Calculated properties

compound, symmetry, observed, method, elastic stiffness constant C33 [GPa], elastic stiffness constant C44 [GPa], Poisson's ratio (Voigt–Reuss–Hill average), longitudinal wave speed c_L in a polycrystal [km s⁻¹], transverse sound velocity v_t of the polycrystalline aggregate [km s⁻¹], Debye temperature (elastic) [K]
chalcopyrite CdSnP2, I-42d, Debye temperature = 264 K (chalcopyrite), r2SCAN meta-GGA, 90.78, 43.37, 0.290, 4.750, 2.582, 291.2